DFT results

r²SCAN+rVV10 gives the reaction Si-O + HF → Si-F + H-O of one molecule with one Si-O bond in a-MgSiO3 (reaction at Si in 4-fold O coordination, cleaving a representative 1.61 Å bond to O that is linked to 2 Si and 1 Mg at 126° and 130° to the cleaved bond) (remark: barely checked against measurements; a learned potential made the glass; other bonds change too; probably about 0.2 eV too low, to judge by coupled cluster on molecules; the search is unsure in glasses with a metal; includes the molecule's move from another atom, where it may react more easily; the attacked bond doesn't fully break; a higher saddle may lie on the way) an activation barrier (from the molecule's lowest state beside the bond) of 1.47 eV. one-shot HSE06 on r²SCAN+rVV10 orbitals and geometries predicts that a freestanding (100) film of cubic-phase CeO2 (fluorite, space group Fm-3m) with a thickness of 5 cation layers (no adsorbates) (remark: not checked against measurements) has a surface energy (mean of both faces) of 1.49 J/m² and an energy relative to the bulk cubic (fluorite, Fm-3m) phase of 548.8 meV per cation.